HISS run on RhAsTe, (001) film, about 12 Å thick, with P for the outermost As finished: E_vac − E_VBM = 5.33 eV
HSEsol run on rhombohedral Cd4HgSe2Te3 (010) surface (No. 160), 4.5 Å thin film finished: E_vac − E_VBM = 5.95 eV